Task: estimate the rVV10 result for I1 N3 O3 Ru1 (space group P6_3mc) (constrained to the RuN3O3Br lattice) (remark: doubtful).
Answer: hole mass (harmonic mean over directions) 2.663 m_e

Task: estimate the AM05 result for Ga5Al3AsSb7 (space group Pmm2) (remark: doubtful: the gap is so narrow that the bands may be inverted).
Answer: hole mass (harmonic mean over directions) 0.070 m_e

Task: estimate the DFT (r2SCAN) result for Cd1 Pb2 Se4 Sn1 (space group P3m1).
Answer: hole mass (harmonic mean over directions) 0.595 m_e

Q: What does rev-vdW-DF2 give for C16H28N2S2Zn (space group C2)?
A: The hole mass (harmonic mean over directions) is 2.505 m_e.

Task: estimate the DFT-PBEsol result for La2 Mo1 N6 W1 (space group R3).
Answer: hole mass (harmonic mean over directions) 1.502 m_e and median energy of the optical transitions 3.235 eV

Q: What does DFT (LDA) give for C7H4Br2O (space group P2_1/m) (biaxial ε_∥ = +3%, (010) plane)?
A: The hole mass (harmonic mean over directions) is 1.615 m_e.

Q: What does DFT (LDA) give for CsVCl6 (space group F-43m) (remark: doubtful)?
A: The hole mass (harmonic mean over directions) is 1.290 m_e.

Task: estimate the DFT (r2SCAN) result for Gd2WO6 (space group I-42m).
Answer: hole mass (harmonic mean over directions) 2.206 m_e and largest spin moment on one atom 6.754 μB

Q: What does DFT-PBEsol give for Al3 Ga1 Mg2 Te8 (space group C2)?
A: The hole mass (harmonic mean over directions) is 0.344 m_e.

Q: What does WC give for lead orthostannate (Pb2SnO4) (space group I4/mmm) (at 3 gigapascals) (remark: doubtful)?
A: The hole mass (harmonic mean over directions) is 0.651 m_e.

Q: What does DFT-PBEsol give for ScLaAl2O6 (space group P-3m1)?
A: The hole mass (harmonic mean over directions) is 1.657 m_e, the shear modulus (Hill average) is 69.86 GPa, the Young's modulus (Hill average) is 185.2 GPa, the elastic constant C11 is 229.1 GPa and the elastic constant C12 is 127.1 GPa.

Q: What does TASK give for palmierite-type Ba3Nb2O8 (space group R-3m)?
A: The hole mass (harmonic mean over directions) is 1.647 m_e.

Task: estimate the rVV10 result for C6H10Se6 (space group C2) (at 6 gigapascals).
Answer: hole mass (harmonic mean over directions) 2.133 m_e

Q: What does GAM give for B1 N4 Sc3 (space group Imm2)?
A: The hole mass (harmonic mean over directions) is 0.909 m_e.

Q: What does HSE06+D3 give for C8H12N4 (space group P-1) (+2.4% axial strain along [001] at fixed cross-section) (remark: doubtful)?
A: The hole mass (harmonic mean over directions) is 8.788 m_e.

Task: estimate the DFT (r2SCAN) result for Cd2 Pb2 S1 Se3 (space group Cm) (at 4.5 gigapascals).
Answer: hole mass (harmonic mean over directions) 0.474 m_e